Simulation summary

Crystal	Space group	Theory	Result	experimental value
orthorhombic YbRhIn$_4$	Pmma, orthorhombic	PBEsol, quasi-harmonic to first order	linear thermal expansivity α averaged from 300 K to 1000 K using the PBEsol functional 15.6 10⁻⁶/K; mean linear thermal expansivity at 300 K calculated with the PBEsol functional 15.2 10⁻⁶/K; thermodynamic Gruneisen parameter γ$_{th}$ from PBEsol at T = 300 K 1.82; PBEsol thermal pressure coefficient at 300 K 3.35 MPa/K	-
monoclinic Ba$_2$MgAuPb$_6$	Cm, monoclinic	a learned potential, which relaxed it where DFT didn't	relaxed volume (MLIP only) 31.32 Å3/atom; formation energy after relaxation with a machine-learned potential only -0.381 eV per atom; distance to the convex hull for the structure optimised solely with a machine-learnt potential 103 meV/atom	-
Y2SbO2	P-3m1	r²SCAN+rVV10	enthalpy of formation -2.94 eV per atom	-
tetragonal LaCuOSe	P4/nmm, tetragonal	r2SCAN	m*$_{DOS}$,e 0.828 m_0; electron effective mass in the lightest direction 0.432 m_0; electron effective mass in the heaviest direction 3.637 m_0; splitting between the lowest and next conduction bands at the conduction band minimum 0.22 eV; DOS effective mass m$_d$* for holes 2.009 m_0; minimum eigenvalue of the hole effective-mass tensor 0.637 m_0	LaCuOSe (P4/nmm): hole mass = 1.6 m_e (film, 1.7e+21 carriers per cm³, Mg-doped, degenerate, Drude analysis with Hall data, free-carrier absorption)